r2SCAN predicts that a (21-31)-oriented LaNiZn surface [P-62m] (spin polarisation off) has a surface energy of 1.07 J/m². r2SCAN+rVV10 predicts that the (110) surface of TlVO3 [Pbcm] has a surface energy of 0.43 J/m².